Calculated properties

compound	symmetry	case	method	remark	result
trigonal Sc2Pt3Sn	#164	(10-10) facet, 4.0 Å film	HSE06	doubtful	density of states within about 0.2 eV of the Fermi level 0.421 states/eV per atom
Eu2Hf2O7	Fd-3m	neutral Eu vacancy, 44-atom cell, from the pure elements	PBEsol	-	defect formation energy 10.7 eV
orthorhombic V2O5	#43	N_O (site 1 of 3), 10% N	r²SCAN	-	net spin moment of the cell 1 μB; largest spin moment on one atom 0.639 μB
Te4O9	R-3	-	PBEsol	doubtful: it includes the strain energy of another functional's geometry	energy of formation -0.8 eV/atom
tetragonal Mg2LaZn4	#139	(100) facet, 3.5 Å film	r2SCAN+SOC	-	density of states within about 0.2 eV of the Fermi level 0.864 states/eV per atom
trigonal Ti3CAsN	#164	neutral V_Ti (next to 3 C), 48-atom cell	r²SCAN	-	mean outward shift of the defect site's first shell of neighbours 0.086 Å; largest shift of a host atom 0.086 Å
cubic Mg4Rh7As6	#229	neutral Mg_As, 34-atom cell, from the pure elements	MACE-MPA-0 (machine-learned potential)	-	defect formation energy 0.9 eV
rhombohedral K4MnBr6	#167	-	vdW-DF2	-	largest spin moment on one atom 4.382 μB